With WC, we obtain for MgSc2HfO6 [R-3] an effective mass of electrons of 2.59 m0. Calculations on ordered Na2CuP0.5Sb0.5 [Amm2] with MS1 yield an effective mass of electrons of 0.25 m0. Calculations on MgZn2S2Se [I-4m2] with WC yield an effective mass of electrons of 0.17 m0. Calculations on RuAsP [Pmn21] with TPSS yield an effective mass of electrons of 0.71 m0. With DFT-LDA, we obtain for ordered Si2.25Ge0.75N4 [P1] (remark: doubtful) an effective mass of electrons of 0.73 m0. Calculations on ordered AlAs0.8Sb0.2 [I-4] with r2SCAN meta-GGA (remark: doubtful) yield an effective mass of electrons of 0.32 m0. With r2SCAN+D4, we obtain for ordered In0.5Al0.5P0.25Sb0.25As0.5 [Pm] an effective mass of electrons of 0.12 m0. Calculations on K3TlF4 [Pm-3m] with DFT (PBEsol) yield an effective mass of electrons of 0.68 m0. Calculations on ordered KMgP0.5As0.5 [P4mm] with HSE06 hybrid DFT yield an effective mass of electrons of 0.19 m0. Calculations on Mg2HgZn2Se5 [R3m] with r2SCAN meta-GGA yield an effective mass of electrons of 0.13 m0. With DFT (PBEsol), we obtain for Na2ThAu2Te4 [C2/m] (remark: doubtful) an effective mass of electrons of 0.33 m0. With HSE06 hybrid DFT, we obtain for MgAg2GeSSe3 [Cm] an effective mass of electrons of 0.17 m0. Calculations on ordered BeHgS0.5Te1.5 [Pmm2] with DFT (PBEsol) (remark: doubtful: the gap is so narrow that the bands may be inverted) yield an effective mass of electrons of 0.06 m0. Calculations on Sn2Pb3S3Se2 [R-3m] with r2SCAN meta-GGA (remark: doubtful: the gap is so narrow that the bands may be inverted) yield an effective mass of electrons of 0.11 m0. With DFT (PBEsol), we obtain for K3Ag3Sb2 [R-3m] an effective mass of electrons of 0.24 m0. With optB86b-vdW, we obtain for ordered ZnS0.25Se0.5Te0.25 [Pmm2] an effective mass of electrons of 0.10 m0. Calculations on AcCuSO6 [P312] with DFT (PBEsol) yield an effective mass of electrons of 1.63 m0. With r2SCAN meta-GGA, we obtain for ordered CdBeS1.5Se0.5 [R3m] an effective mass of electrons of 0.25 m0. With HLE17, we obtain for MgCd3Te3Se [R3m] an effective mass of electrons of 0.16 m0. Calculations on LaSb2O4I [P4/mmm] with SCAN yield an effective mass of electrons of 0.21 m0. With DFT (PBEsol), we obtain for K2CdSiO4 [I-4] an effective mass of electrons of 0.45 m0. Calculations on ordered Ga0.2Al0.8N [I-4] with PBEsol+D3(BJ) (remark: doubtful) yield an effective mass of electrons of 0.37 m0. With DFT-LDA, we obtain for YInSe3 [P3m1] an effective mass of electrons of 0.19 m0. Calculations on ordered Cs0.5Na0.5ZnSb [P-3m1] with DFT (PBEsol) yield an effective mass of electrons of 0.06 m0. With r2SCAN+D3(BJ)-ATM, we obtain for ScSb3Se4S2 [Pm] an effective mass of electrons of 0.34 m0. Calculations on CsBaP [P4/nmm] with DFT (PBEsol) yield an effective mass of electrons of 0.28 m0. Calculations on NaAgNb6O16 [C2] with EV93 yield an effective mass of electrons of 1.63 m0. Calculations on Ba2Lu2O5 [P4/mmm] with r2SCAN meta-GGA yield an effective mass of electrons of 0.68 m0. Calculations on In3P2As [Pmm2] with r2SCAN meta-GGA yield an effective mass of electrons of 0.05 m0. Calculations on Cd4MgBeSe5Te [Cm] with r2SCAN meta-GGA yield an effective mass of electrons of 0.15 m0. Calculations on ordered YAgSe1.5S0.5 [Cm] with DFT (PBEsol) (remark: doubtful) yield an effective mass of electrons of 0.97 m0. Calculations on ordered Cs0.25Rb0.5K0.25F [Imm2] with SG4 yield an effective mass of electrons of 0.55 m0.